Computed values

| compound | case | functional | remark | activation energy from the adsorbed state [eV] | ETS (relative to separated reactants) [eV] | backward activation energy Ea,b [eV] | largest energy rise from any state to a later one on the reaction profile (overall barrier) [eV] |
|---|---|---|---|---|---|---|---|
| low-cristobalite SiO₂(101) surface with 4.9 F per 100 Å² | etch step (*O)3SiF + CF3(g) → (*O)2SiF(CF3) + *O• (CF3• breaking the Si-O back bond, from the Si side), simulation cell of 1.63 nm² | r²SCAN+rVV10 | this method missed its lab check on barriers; a lower path may exist; semilocal DFT tends to lower or remove radicals' barriers | 2.57 | 2.36 | 0.15 | 2.57 |